Calculated properties

## LaMnPO in #129, under 4 GPa
r²SCAN results
remark: doubtful
effective mass of electrons: 3.38 m0

## GeInSbS₄ in #160
HSE06 results
remark: doubtful: the step to a band edge, which was taken from another method's bands, may not hold here
calculated energy gap: 0.25 eV

## InBN₂ in #38
HSE06@PBE results
calculated lowest direct band-gap energy E_dir: 1.610 eV

## MnBi₂S₄, sheet
AM05 results
ionisation energy: 5.39 eV